Formula & Space group & Theory & Volume [Å³ per atom] \\
\hline
NbMn$_{2}$Pt$_{3}$ & P4/mmm & r2SCAN & 15.2 \\